Calculated properties

We ran DFT (PBEsol) on tin lead germanide (SnPbGe2) (No. 115) (uniaxially strained by -3% along [001]) (remark: doubtful: the k-mesh, or the interpolation on it, may be too coarse) and found that its DOS at the Fermi level is 0.114 states/eV per atom. When AlVRe2 intermetallic (No. 216) (uniaxially strained by +3% along [001]) is calculated with DFT (PBE), the DOS at the Fermi level is 0.907 states/eV per atom and the ⟨v_F⟩ is 3.777 10⁵ m/s.